With RPBE//rev-vdW-DF2, we obtain for the dissociation of adsorbed MoO(CH₂CHCH₂) into adsorbed Mo(CH₂CHCH₂) and O on Mo(321) (remark: this method puts whole depositions too far uphill) a reaction energy with each species adsorbed separately of -0.22 eV. Calculations on an isolated slab with 6 metal-atom layers built from bulk ferroelectric Pca21 ZrO₂ in the (001) orientation (polar axis ∥ c, biaxial strain ε = -3%, uncapped, P+ and P− faces as in the as-cut film) with r2SCAN+rVV10 (remark: not checked against measurements) yield an energy of the equally strained parent crystal relative to the unstrained bulk monoclinic (P21/c) phase of 128.3 meV per cation. Calculations on a pair made of a Si substitutional on Ga and a H interstitial defect (Si_Ga–Hᵢ) in CuAu-I ordered In₀.₅Ga₀.₅As (In and Ga in alternate (001) planes (the real alloy is mostly random), charge 0, atom: As with 1 Si at 2.38 Å, 1 Ga at 2.49 Å and 2 In at 2.65 Å, 2.4 Å from the defect) with r2SCAN yield a ground-state partial charge on arsenic from Bader analysis of -0.79 e and an As Bader charge variation ΔQ with respect to the perfect lattice of -0.10 e. Calculations on a pair made of an O substitutional on C and a Si vacancy (OC–VSi) in 3C-silicon carbide (3C polytype, charge 0, spin 1, about C3v symmetry, nucleus: O with 3 Si at 1.83 Å, part of the defect, 3.46 Å from the atom with the most spin) with HSE06 yield an isotropic ¹⁷O HFCC of 4.53 MHz, a ¹⁷O anisotropic hfi parameter (A∥ − a)/2 of 0.07 MHz, an electric quadrupole interaction constant eQV_zz/h of O-17 of 7.14 MHz, a η of 0.00, a Voronoi atomic spin population ρ of 0.001 electrons and a PAW-sphere s spin population of the atom of -0.001 electrons. Calculations on the gas-phase dissociative electron attachment e⁻ + P(SiH3)3 → P(SiH3)2⁻ + SiH3 with PBE0-D3(BJ)//ωB97X-D3(BJ) (remark: not checked against measurements) yield a thermochemical reaction threshold ΔE(0 K) of 0.81 eV. Calculations on a pair made of a Mg substitutional on Zn and a Ga vacancy (MgZn–VGa) in IGZO (space group P2/m, monoclinic) (Ga and Zn ordered in rows, charge -3, atom: Mg with 5 O at 1.96 to 2.06 Å, part of the defect) with PBEsol ΔSCF on r2SCAN geometries (remark: such values missed their lab check, which had only other elements; the frozen core may make Mg's shifts 10 to 20% too large) yield a ΔEB(Mg 2p) relative to Mg_Zn (q = 0) of -1.32 eV. Calculations on Zr on Al's site in α-Al2O3 (space group R-3c) (charge -1, spin 1, about C3 symmetry) with PBEsol on HSE06 geometries yield an integrated spin density summed over all Al sites of 0.16 electrons, an integrated spin density summed over all O sites of 0.63 electrons and an integrated spin density summed over all Zr sites of 1.22 electrons. Calculations on Pca2₁ HfO₂ with 6.25% Al on cation sites and compensating vacancies on 1.56% of O sites, dopants filling adjacent cation planes perpendicular to the b axis in turn (Hf₃₀Al₂O₆₃ cell relaxed to zero stress, spatially uniform P reversal passing through the tetragonal configuration) with PBEsol (remark: not checked against measurements) yield a transition-state energy for polarization switching, relative to the initial polar state of 32.7 meV per formula unit, a reaction energy of polarization switching, E_final − E_initial, without dopant rearrangement of 12.9 meV per formula unit and a Ps = ΔP/2 along the c axis of 46.4 μC/cm². With rev-vdW-DF2//r2SCAN+rVV10, we obtain for the etch step CH3Cl(g) → CH3 (on 3 Nb) + Cl (on 3 Nb) (CH3Cl breaking its C-Cl bond) on Nb(110) at zero adsorbate coverage (1.23 nm^2 surface supercell) (remark: not checked against measurements) a ΔE_ads before reaction (negative if bound) of -0.72 eV and an E(product) − E(separated reactants) of -3.68 eV. Calculations on gaseous IrMeF (name: fluoro(methyl)iridium) with r2SCAN-D4//ωB97X-D3(BJ) (remark: not checked against measurements; includes a large, rough spin-orbit shift; a ground state's spin is unsure) yield an adiabatic electron affinity EA_ad (anion undergoes rearrangement) of 2.29 eV. Calculations on the recoil ejection of Cl from the surface of initially bare Si(100), with buckled dimers (p(2×2)), then modified (added HCl: 3.4 per nm²) (kick along the outward normal to the Cl atom, which has 1 Cl-Si bond to the surface and is outermost, 1.18 nm² cell at 0 K) with r2SCAN molecular dynamics (remark: this method missed its lab check on differences between elements' cohesive energies; from the kinematics of one elastic head-on hit from behind, so not a sputtering threshold) yield a min. He ion impact energy for threshold recoil of 13.6 eV, a min. Ne ion impact energy for threshold recoil of 5.38 eV, a min. Ar ion impact energy for threshold recoil of 4.99 eV, a min. Kr ion impact energy for threshold recoil of 5.95 eV, a min. Xe ion impact energy for threshold recoil of 7.43 eV and an electron energy Ee required to produce the threshold recoil in a head-on elastic collision of 74.9 keV. With scalar-relativistic r2SCAN, we obtain for a two-atom system of uncharged Se and Mo in free space (head-on impact, CM-frame energies, lowest electronic state obtained) (remark: not checked against measurements) a r_min(E = 1 eV) of 1.807 Å, a r_min(E = 3 eV) of 1.737 Å, a r_min(E = 10 eV) of 1.591 Å, a r_min(E = 30 eV) of 1.390 Å, a r_min(E = 100 eV) of 1.123 Å and a r_min(E = 300 eV) of 0.871 Å. With DD-RSH-CAM, we obtain for an Ar interstitial defect (Arᵢ) in rhombohedral barium titanium oxide (space group R3m, rhombohedral) (remark: the carriers may be the host's own; a lower state may be missing; the guest may have taken a host atom's site; a charge may not be stable; this method missed its lab check) an E(4+/3+) - E_VBM of 1.22 eV and an E_CBM - E(4+/3+) of 4.08 eV. Calculations on Pca2₁ ZrO₂ with 3.12% La on cation sites and 1.56% Cl on anion sites (fully relaxed (zero stress), one Zr₃₁LaO₆₃Cl SQS realization, single ferroelectric domain, Voigt axes 1 ∥ long lattice vector and 3 ∥ P counted from fluorite) with r2SCAN+rVV10 (remark: not checked against measurements) yield a piezoelectric charge constant d33 of -2.7 pm/V, a piezoelectric charge constant d31 of -3.2 pm/V, a piezoelectric charge constant d32 of -3.2 pm/V, a piezoelectric charge constant d15 of -3.5 pm/V, a piezoelectric charge constant d24 of 7.9 pm/V and an effective thin-film piezoelectric constant d33,f, clamped in plane, along c of -4.64 pm/V. With LAK ΔSCF on r2SCAN geometries, we obtain for a Ga atom (neighbours O at 1.77, 1.82 and 1.83 Å; H at 1.67 Å; nearest metal Zn at 2.86 Å; 1.67 Å from the defect) at an O vacancy holding one H (charge -1; as H on metal; the missing O was bonded to 1 In, 1 Ga and 2 Zn; nearest metals Zn at 1.9 Å, Ga at 1.9 Å, In at 2.2 Å, Zn at 2.3 Å and Zn at 3.4 Å) in amorphous In-Ga-Zn oxide (In:Ga:Zn = 5:1:6) (remark: not checked against measurements; a learned potential made the glass; it may ionize in a larger cell; metals trap two of the electrons, and in HSE06 such forms are almost never as stable as charge +1; without the cell's charged background, about 0.2 eV higher per unit of positive charge) a Ga 2p core-level binding energy shift relative to the Ga average in the defect-free film of -0.18 eV. Calculations on monoclinic (P21/c) HfO2 with Sn on 6.25% of the cation sites (clamped to the polar phase's (001) plane at +2% biaxial strain, in its own lowest orientation, one quasi-random Hf30Sn2O64 cell) with r2SCAN+rVV10 yield an average Bader charge of Sn of 2.61 e, an average Bader charge of Hf of 2.72 e and an average Bader charge of O of -1.36 e.